Calculated properties

A Ga atom (bonded to 4 O; 3.38 Å from the defect) at interstitial H (charge -1; as a hydroxyl; nearest metals Zn at 2.4 Å, Zn at 2.6 Å, In at 2.8 Å, In at 2.8 Å and In at 2.9 Å) in amorphous InGaZnO4 was studied in r2SCAN (remark: such values missed their lab check; a learned potential made the glass; it may ionize in a larger cell; metals trap two of the electrons, and in HSE06 such forms are almost never as stable as charge +1), where its quadrupole coupling C_Q of ⁷¹Ga equals 10.7 MHz and its field-gradient asymmetry η equals 0.50.